Simulation summary

Formula	Space group	Theory	Remark	Result
Rh3LuB2	P6/mmm	PBEsol + Boltzmann transport	the same calculation in r2SCAN missed its lab check; the mean free path is too short for Boltzmann transport to be reliable	phonon-limited electrical resistivity along a at 295 K 80.0 micro-ohm cm; c-axis phonon-limited resistivity at 295 K 13.3 micro-ohm cm; ρph,avg at 295 K (average over directions) 29.9 micro-ohm cm
AuGa2	Fm-3m	r2SCAN with spin–orbit coupling + Boltzmann transport	the same calculation in r2SCAN missed its lab check	resistivity due to electron-phonon scattering at 295 K 11.1 micro-ohm cm; resistivity due to electron-phonon scattering at 373 K 14.1 micro-ohm cm; resistivity due to electron-phonon scattering at 673 K 25.5 micro-ohm cm
L12-ordered Au3Cu	-	PBEsol + Boltzmann transport	the same calculation in r2SCAN missed its lab check	resistivity due to electron-phonon scattering at 295 K 4.83 micro-ohm cm; resistivity due to electron-phonon scattering at 373 K 6.09 micro-ohm cm; resistivity due to electron-phonon scattering at 673 K 10.5 micro-ohm cm
Co2YB2	I4/mmm	PBEsol + Boltzmann transport	the same calculation in r2SCAN missed its lab check	phonon-limited electrical resistivity along a at 295 K 14.1 micro-ohm cm; c-axis phonon-limited resistivity at 295 K 7.95 micro-ohm cm; ρph,avg at 295 K (average over directions) 11.2 micro-ohm cm
L11 CuPt	-	PBEsol + Boltzmann transport with electron-phonon scattering	the same calculation in r2SCAN missed its lab check	phonon-limited electrical resistivity along a at 295 K 2.77 micro-ohm cm; c-axis phonon-limited resistivity at 295 K 4.46 micro-ohm cm; phonon-limited resistivity 3/Tr(σ) at 295 K 3.17 micro-ohm cm; electron mean free path λ at 295 K, from the ρλ product and the phonon-limited resistivity 26.9 nm
CoPtO2	R-3m	PBEsol + Boltzmann transport with electron-phonon scattering	the same calculation in r2SCAN missed its lab check; may not be converged	phonon-limited electrical resistivity along a at 295 K 2.55 micro-ohm cm; c-axis phonon-limited resistivity at 295 K 2120 micro-ohm cm; phonon-limited resistivity 3/Tr(σ) at 295 K 3.82 micro-ohm cm; electron mean free path λ at 295 K, from the ρλ product and the phonon-limited resistivity 45.6 nm
TiP	P6_3/mmc	r2SCAN + Boltzmann transport with electron-phonon scattering	this method missed its lab check	phonon-limited electrical resistivity along a at 295 K 24.4 micro-ohm cm; c-axis phonon-limited resistivity at 295 K 35.4 micro-ohm cm; phonon-limited resistivity 3/Tr(σ) at 295 K 27.2 micro-ohm cm; electron mean free path λ at 295 K, from the ρλ product and the phonon-limited resistivity 8.22 nm
cubic TaC	-	r2SCAN + Boltzmann transport with electron-phonon scattering	this method missed its lab check; the phonons aren't converged	resistivity due to electron-phonon scattering at 295 K 20.9 micro-ohm cm; electron mean free path λ at 295 K, from the ρλ product and the phonon-limited resistivity 3.34 nm
Cu3Au-type SnNi3	-	PBEsol + Boltzmann transport with electron-phonon scattering	the same calculation in r2SCAN missed its lab check	resistivity due to electron-phonon scattering at 295 K 32.9 micro-ohm cm; electron mean free path λ at 295 K, from the ρλ product and the phonon-limited resistivity 9.58 nm